Simulation summary

LAK on r2SCAN geometries gives a Zn atom (with a share of the trapped electrons; neighbours O at 2.13, 2.15, 2.17 and 2.18 Å; nearest metal In at 2.64 Å; 2.59 Å from the defect) at interstitial H (charge -1; as a hydroxyl; nearest metals Ga at 2.5 Å, Ga at 2.6 Å, Zn at 2.6 Å, Ga at 2.8 Å and Zn at 2.9 Å) in InGaZnO4 (amorphous, quench rate = 270 K/ps) (remark: such values missed their lab check; a learned potential made the glass; it may ionize in a larger cell; metals trap two of the electrons, and in HSE06 such forms are almost never as stable as charge +1) a quadrupole coupling C_Q of ⁶⁷Zn of 17.0 MHz and a field-gradient asymmetry η of 0.60.
LAK on r2SCAN geometries predicts that a Zn atom (bonded to 4 O; 3.62 Å from the defect) at an O vacancy holding one H (charge +1; as H on metal; the missing O was bonded to 1 In and 4 Zn; nearest metals Zn at 1.8 Å, Zn at 2.2 Å, In at 2.2 Å, Zn at 2.6 Å and Zn at 2.7 Å) in a-In-Zn-O (cation ratio In:Zn = 1:5) (remark: such values missed their lab check; a learned potential made the glass) has a quadrupole coupling C_Q of ⁶⁷Zn of -23.0 MHz.
LAK on r2SCAN geometries gives a Zn atom (bonded to 4 O; to 5 O without the defect; 2.25 Å from the defect) at an O vacancy (charge +2; the missing O was bonded to 2 In and 2 Zn; nearest metals In at 2.2 Å, Zn at 2.3 Å, Zn at 2.4 Å, In at 2.6 Å and Zn at 3.4 Å) in a-In-Zn-O (cation ratio In:Zn = 1:2) (remark: such values missed their lab check; a learned potential made the glass; includes a lasting rearrangement of the glass) a quadrupole coupling C_Q of ⁶⁷Zn of 36.0 MHz.
LAK on r2SCAN geometries gives a Zn atom (bonded to 4 O; 3.66 Å from the defect) at an O vacancy (charge 0; the missing O was bonded to 1 Ga and 2 Zn; nearest metals Zn at 1.5 Å, Ga at 1.6 Å, Zn at 1.8 Å, Zn at 3.4 Å and In at 3.6 Å) in amorphous In-Ga-Zn-O (In:Ga:Zn = 1:1:4) (remark: such values missed their lab check; a learned potential made the glass) a quadrupole coupling C_Q of ⁶⁷Zn of -12.4 MHz.